compound; space group; theory; work function φ [eV]
Ti2SnN (10-12); P6_3/mmc, No. 194; DFT (r2SCAN); 3.55
Y2Si (132); Cmcm, No. 63; DFT-PBEsol; 3.10